crystal & space group & case & functional & result \\
\hline
Ga$_6$Sr$_5$O$_{14}$ & P2$_1$/c & aluminum at an interstitial site & the study of a defect (r2SCAN, against HSE06's band edges) & defect formation energy for a midgap Fermi level, minimized over the allowed atomic chemical potentials 1.22 eV; interstitial formation energy at mid-gap (elemental reference) -1.83 eV \\
SnCdAsP & I2$_1$2$_1$2$_1$ & hydrogen at an interstitial site & the study of a defect (r2SCAN+rVV10, against HSE06's band edges) & defect formation energy for a midgap Fermi level, minimized over the allowed atomic chemical potentials 1.05 eV \\
indium(II) sulfide & Pnnm & germanium incorporated on the sulfur sublattice & the study of a defect (r2SCAN, against HSE06's band edges) & defect formation energy for a midgap Fermi level, minimized over the allowed atomic chemical potentials 2.03 eV \\
sulfuryl difluoride & P4$_1$2$_1$2 & phosphorus incorporated on the sulfur sublattice & the study of a defect (r2SCAN+rVV10, against HSE06's band edges) & defect formation energy for a midgap Fermi level, minimized over the allowed atomic chemical potentials 1.36 eV \\
δ-gallium monoselenide & P6$_3$mc & antimony incorporated on the selenium sublattice & the study of a defect (r2SCAN+rVV10, against HSE06's band edges) & defect formation energy for a midgap Fermi level, minimized over the allowed atomic chemical potentials 0.64 eV \\
MoBi$_{14}$O$_{24}$ & P1 & beryllium at an interstitial site & the study of a defect (r2SCAN, against HSE06's band edges) & defect formation energy for a midgap Fermi level, minimized over the allowed atomic chemical potentials 0.37 eV; interstitial formation energy at mid-gap (elemental reference) -3.45 eV \\
Ag3Cu3P2S8 & P1 & interstitial Ni & the study of a defect (r2SCAN, against HSE06's band edges) & defect formation energy for a midgap Fermi level, minimized over the allowed atomic chemical potentials 1.55 eV; interstitial formation energy at mid-gap (elemental reference) 0.96 eV \\
CdAg$_2$SiS$_4$ & Pmn2$_1$ & copper incorporated on the silver sublattice & the study of a defect (r2SCAN, against HSE06's band edges, with one trapped carrier's self-interaction removed) & defect formation energy for a midgap Fermi level, minimized over the allowed atomic chemical potentials 0.16 eV \\
α-trigermanium tetranitride & - & lutetium incorporated on the germanium sublattice & the study of a defect (r2SCAN, against HSE06's band edges, with one trapped carrier's self-interaction removed) & defect formation energy for a midgap Fermi level, minimized over the allowed atomic chemical potentials 2.52 eV \\
indium monophosphide & - & cobalt incorporated on the indium sublattice & the study of a defect (r2SCAN, against HSE06's band edges) & defect formation energy for a midgap Fermi level, minimized over the allowed atomic chemical potentials 1.69 eV \\
Al$_2$Ag$_2$Se$_3$S & C2 & phosphorus incorporated on the sulfur sublattice & the study of a defect (r2SCAN, against HSE06's band edges) & defect formation energy for a midgap Fermi level, minimized over the allowed atomic chemical potentials 0.92 eV; ΔH$_f$ of the defect at E$_F$ = E$_{VBM}$ + E$_g$/2 on its energetically preferred site, in its most favorable growth limit 0.92 eV \\
wurtzite AlN & P63mc & Cr on Al's site & the study of a defect (r2SCAN, against HSE06's band edges) & defect formation energy for a midgap Fermi level, minimized over the allowed atomic chemical potentials 1.72 eV \\
SnLa$_3$O$_6$ & R$\bar{3}$ & sodium at an interstitial site & the study of a defect (r2SCAN, against HSE06's band edges) & defect formation energy for a midgap Fermi level, minimized over the allowed atomic chemical potentials 1.11 eV; interstitial formation energy at mid-gap (elemental reference) 0.03 eV \\
beta-magnesium molybdate & - & cadmium at an interstitial site & the study of a defect (r2SCAN, against HSE06's band edges) & defect formation energy for a midgap Fermi level, minimized over the allowed atomic chemical potentials 1.13 eV; interstitial formation energy at mid-gap (elemental reference) 0.96 eV \\
3C-SiC & F-43m & Co on Si's site & the study of a defect (r2SCAN, against HSE06's band edges) & defect formation energy for a midgap Fermi level, minimized over the allowed atomic chemical potentials 3.48 eV \\
orthorhombic silver indium disulfide & - & iron incorporated on the indium sublattice & the study of a defect (r2SCAN, against HSE06's band edges) & defect formation energy for a midgap Fermi level, minimized over the allowed atomic chemical potentials 0.30 eV \\